r2SCAN run on cubic perovskite RbMgF3 (Pm-3m) finished: calculated density = 4.14 g/cc, energy relative to the most stable decomposition products = -33 meV atom⁻¹, energy of cohesion = 4.56 eV atom⁻¹
HSE06 run on AgBr (P-3m1) finished: calculated density = 5.21 g/cc, energy relative to the most stable decomposition products = 96 meV atom⁻¹; vs expt.: AgBr (face centered cubic, Fm-3m): density = 6.47 g/cm³
r2SCAN run on CaH(NH2) (P21/c) finished: calculated density = 1.58 g/cc, energy relative to the most stable decomposition products = 34 meV atom⁻¹, energy of cohesion = 3.42 eV atom⁻¹
r2SCAN run on Ti4H5 (I41/amd) finished: calculated density = 4.03 g/cc, energy of cohesion = 3.83 eV atom⁻¹, total DOS at the Fermi energy = 0.55 per eV per atom
r2SCAN run on Sc4Hf6Ni9 (P4/m, No. 83), no spin finished: calculated density = 9.45 g/cc, energy of cohesion = 5.42 eV atom⁻¹, total DOS at the Fermi energy = 0.743 per eV per atom
r2SCAN run on NiZrS2 (P3m1, No. 156) finished: calculated density = 5.23 g/cc, energy relative to the most stable decomposition products = -6 meV atom⁻¹, energy of cohesion = 5.44 eV atom⁻¹
r2SCAN run on rock-salt YAs (Fm-3m) finished: calculated density = 5.51 g/cc, energy of cohesion = 5.31 eV atom⁻¹, total DOS at the Fermi energy = 0.08 per eV per atom; vs expt.: density = 5.59 g/cm³ (298 K), cohesive energy = 1043 kJ/mol (heats of formation)
r2SCAN+U run on CaFeO4 (I4_1/amd, No. 141) finished: calculated density = 3.27 g/cc, energy relative to the most stable decomposition products = 224 meV atom⁻¹
r2SCAN+U run on Zn2Mo3O8 (R-3m) finished: calculated density = 5.76 g/cc, energy relative to the most stable decomposition products = 102 meV atom⁻¹
r2SCAN run on Li2PdP (P63/mmc) finished: calculated density = 4.39 g/cc, energy relative to the most stable decomposition products = 10 meV atom⁻¹, energy of cohesion = 3.38 eV atom⁻¹, total DOS at the Fermi energy = 0.39 per eV per atom
r2SCAN run on LiNiGa2 (Fm-3m, No. 225) finished: calculated density = 6.84 g/cc, energy relative to the most stable decomposition products = 8 meV atom⁻¹, energy of cohesion = 3.36 eV atom⁻¹, total DOS at the Fermi energy = 0.23 per eV per atom
PBE+U run on TlFeCrF6 (I-4m2) finished: calculated density = 5.17 g/cc
r2SCAN run on CaO2 (I4/mmm, No. 139) finished: calculated density = 3.33 g/cc, energy relative to the most stable decomposition products = 80 meV atom⁻¹, energy of cohesion = 4.67 eV atom⁻¹; vs expt.: density = 3.23 g/cm³
PBEsol run on Sc2TcRu (Fm-3m, No. 225) finished: calculated density = 7.43 g/cc, total DOS at the Fermi energy = 1.13 per eV per atom
r2SCAN run on KAu4Sn (Cmmm), no spin finished: calculated density = 11.53 g/cc, energy of cohesion = 3.18 eV atom⁻¹, total DOS at the Fermi energy = 0.34 per eV per atom
r2SCAN+rVV10 run on LaBiOSe2 (P4/nmm) finished: calculated density = 6.97 g/cc, energy relative to the most stable decomposition products = -6 meV atom⁻¹, energy of cohesion = 4.95 eV atom⁻¹
r2SCAN run on CeRhSi2 (Cmcm, No. 63) finished: calculated density = 6.71 g/cc, energy relative to the most stable decomposition products = 10 meV atom⁻¹, energy of cohesion = 5.66 eV atom⁻¹, total DOS at the Fermi energy = 0.91 per eV per atom
r2SCAN+rVV10 run on Ba4CdZnP4 (I222, No. 23) finished: calculated density = 4.82 g/cc, energy relative to the most stable decomposition products = 30 meV atom⁻¹, energy of cohesion = 3.68 eV atom⁻¹
r2SCAN+U run on Ba3Fe2O5 (Immm, No. 71) finished: calculated density = 5.95 g/cc, energy relative to the most stable decomposition products = 27 meV atom⁻¹
r2SCAN+rVV10 run on TlAuCl2 (C2/m, No. 12) finished: calculated density = 7.34 g/cc, energy of cohesion = 2.93 eV atom⁻¹
r2SCAN+U+rVV10 run on V2O3F (Cmcm, No. 63) finished: calculated density = 4.49 g/cc, energy relative to the most stable decomposition products = 4 meV atom⁻¹; vs expt.: V2O3F (rutile, P42/mnm): density = 4.57 g/cm³ (X-ray density, X-ray cell)
r2SCAN+D4 run on GeAs (P3m1, No. 156) finished: calculated density = 5.33 g/cc, energy relative to the most stable decomposition products = 101 meV atom⁻¹, total DOS at the Fermi energy = 0.12 per eV per atom; vs expt.: GeAs (tetragonal high-pressure phase (distorted NaCl), quenched, I4mm): density = 6.1 g/cm³ (X-ray density)
PBE run on Mo2PtB2 (Immm) finished: calculated density = 11.70 g/cc, energy relative to the most stable decomposition products = 90 meV atom⁻¹, energy of cohesion = 6.50 eV atom⁻¹, total DOS at the Fermi energy = 0.47 per eV per atom
r2SCAN run on LaOs2Si2 (I4/mmm) finished: calculated density = 10.66 g/cc, energy relative to the most stable decomposition products = -114 meV atom⁻¹, energy of cohesion = 6.63 eV atom⁻¹, total DOS at the Fermi energy = 0.41 per eV per atom